SnSi5 (space group Imm2, orthorhombic) | SCAN+rVV10 | calculated bandgap: 0.49 eV
ScBiO4 (space group P2/c, monoclinic) | r²SCAN0 | calculated bandgap: 3.60 eV
SnTe2 (space group Fdd2), on the lattice of GeTe2 | PBEsol | calculated bandgap: 0.16 eV
α-PbO | HSE06 | calculated bandgap: 1.90 eV [measured: band gap = 1.92 eV (α-PbO litharge, tetragonal)]
InAlN2 (space group R3m, rhombohedral), +3% biaxial strain in the (10-10) plane | HSE06 | calculated bandgap: 1.54 eV [measured: Al0.5In0.5N (alloy, wurtzite, P63mc): optical gap = 2.56 eV (film, sputtered on sapphire, degenerate n-type 10^20-10^21 cm-3, Burstein-Moss shifted)]
Ag2ZnGa (space group Fmmm) | LDA | calculated bandgap: 0.00 eV
CaRu2P2 (space group I4/mmm, tetragonal) | LDA | calculated bandgap: 0.00 eV
Ag3Al (space group Pmm2, orthorhombic), on the lattice of Ag3In | PBEsol | calculated bandgap: 0.00 eV
Cs3At2IBr3Cl3 (space group Cm, monoclinic), on the lattice of Fr3At2IBr3Cl3 | r²SCAN | calculated bandgap: 2.23 eV
tetragonal TlInTe2 (space group I4/mcm), at 1.5 GPa | rSCAN | calculated bandgap: 0.63 eV [measured: TlInTe2 (I4/mcm) at ambient pressure: band gap = 0.86 eV (indirect)]
hexagonal Mn3Ge (space group P63/mmc, hexagonal) | r²SCAN+rVV10 | calculated bandgap: 0.00 eV [measured: Mn3Ge (phase not stated): band gap = 0 eV (a metal, no gap)]
InGaSTe (space group P-3m1, trigonal), -1.5% biaxial strain in the (0001) plane, other dimensions held | HSE06+D3(BJ) | calculated bandgap: 0.40 eV
BAl3P2Sb2 (space group Cm, monoclinic) | PBEsol | calculated bandgap: 0.00 eV
NaBaSF (space group P4/nmm, tetragonal), +3.6% uniaxial strain along [001], other dimensions held | RS-DDH | calculated bandgap: 5.15 eV
Sc2Zn3Al (space group Cm) | PBEsol | calculated bandgap: 0.00 eV
B6P2AsSb3 (space group P3m1), -1.6% biaxial strain in the (10-10) plane | r²SCAN+rVV10 | calculated bandgap: 0.00 eV
Li2ThPbSe4 (space group P2/m, monoclinic) | r²SCAN | calculated bandgap: 1.61 eV
LaScOTe2 (space group P4/nmm, tetragonal) | HSE06 (remark: doubtful) | calculated bandgap: 0.22 eV
K2Tl3InBr6 (space group C2, monoclinic), +1.5% biaxial strain in the (001) plane | B3PW91 | calculated bandgap: 3.68 eV
Al3As2Sb (space group Imm2, orthorhombic) | HSE06 | calculated bandgap: 1.71 eV
V5Zn (space group Cmmm, orthorhombic) | r²SCAN+D3(BJ)-ATM | calculated bandgap: 0.00 eV
PtTiCu2 (space group Cmmm, orthorhombic) | OFR2 | calculated bandgap: 0.00 eV
B4Se4Cl3F (space group Amm2) | r²SCAN+D4 | calculated bandgap: 2.23 eV
In4Ga2P3As3 (space group P3m1, trigonal), at 4 GPa | r²SCAN50 | calculated bandgap: 3.33 eV
NbHf5C6 (space group P-3m1, trigonal) | optB86b-vdW | calculated bandgap: 0.00 eV
Lu2WMo (space group P4mm, tetragonal), on the lattice of Sc2WMo | LDA | calculated bandgap: 0.00 eV
Cd3STeSe (space group Cm, monoclinic) | r²SCAN | calculated bandgap: 0.76 eV
BeZnSe2 (space group Pmc21, orthorhombic) | M06 | calculated bandgap: 4.29 eV
Cd2GaAl2 (space group P2/m, monoclinic) | HSE06 | calculated bandgap: 0.00 eV
BaCuGaGe2 (space group I-4m2, tetragonal), on the lattice of BaAgGaGe2 | HSE06 | calculated bandgap: 0.00 eV
BeMgGeTe4 (space group I-4, tetragonal) | WC | calculated bandgap: 0.31 eV
Hg5Se3Te2 (space group R3m) | r²SCAN+SOC | calculated bandgap: 0.00 eV